Computed values

According to r²SCAN+rVV10, rhombohedral NiIrCa2 (R3m, rhombohedral) has a D(E) averaged from about 0.2 eV below to about 0.2 eV above EF of 0.899 states/eV per atom, a Fermi velocity averaged over the Fermi surface of 2.687 10⁵ m/s, a spin polarisation of the electronic states near the Fermi level of -51.87 % and a largest on-site spin moment of 0.242 μ_B.
At the DFT (PBEsol) level, MnRhPtIn (F-43m) shows a lowest optical-branch frequency at the BZ center (negative for an imaginary mode) of 126.7 cm⁻¹.
According to DFT (PBEsol), rhombohedral ZnGeIn4O8 (R3m, rhombohedral) (remark: without LO-TO splitting) has a maximum zone-center phonon frequency (no LO-TO splitting) of 563 cm⁻¹.
According to HSE06 hybrid DFT, tetragonal AlZn2NaTe4 (I-42m, tetragonal) has an elastic stiffness constant C13 of 32.18 GPa, an elastic stiffness constant C33 of 48.17 GPa, an elastic stiffness constant C44 of 18.09 GPa, a Poisson's ratio from the Hill-averaged bulk and shear moduli of 0.338, a longitudinal sound velocity vl (polycrystalline) of 3.527 km s⁻¹ and a transverse wave speed cT in a polycrystalline solid of 1.747 km s⁻¹.
At the DFT (PBEsol) level, trigonal Nb3Ta3CN2 (P3m1, trigonal) shows an elastic stiffness constant C33 of 456.9 GPa, an elastic stiffness constant C44 of 120.7 GPa, a Poisson's ratio from the Hill-averaged bulk and shear moduli of 0.285, a longitudinal sound velocity vl (polycrystalline) of 6.098 km s⁻¹, a transverse wave speed cT in a polycrystalline solid of 3.341 km s⁻¹ and an elastic Debye temperature θD of 466.3 K.
At the DFT (PBEsol) level, tetragonal GaBP2 (P-4m2, tetragonal) (+0.5% uniaxial deformation along [001]) (remark: without LO-TO splitting) shows a maximum zone-center phonon frequency (no LO-TO splitting) of 674 cm⁻¹.
At the DFT (PBEsol) level, tetragonal Sn2AlMgBa (I-4m2, tetragonal) (+0.75% [001]/[100] shear strain) (remark: without LO-TO splitting) shows a maximum zone-center phonon frequency (no LO-TO splitting) of 238 cm⁻¹.
According to DFT-LDA, monoclinic HgZr2I2Br2 (C2/m, monoclinic) (remark: doubtful: it relaxed to a cell whose proportions differ from the given one's by over 8%) has a computed VBM–CBM gap of 0.5 eV.